DFT results

With r²SCAN, we obtain for X2-scandium monosilicate a frequency of the most intense Raman mode of 156 cm-1, an integrated intensity of the strongest Raman line as a percentage of the total of 10, a Raman scattering efficiency S of the strongest mode of 34 ×10⁻⁹ per cm per sr, a Raman scattering efficiency dS/dΩ summed over all modes of 350 ×10⁻⁹ per cm per sr and an average electronic contribution to the dielectric constant of 3.62.
Calculations on Tl3BiCl6 (space group P42/m) with r²SCAN+rVV10 (remark: has imaginary modes; without LO-TO splitting) yield a highest-frequency Γ mode without LO–TO splitting of 265 cm-1.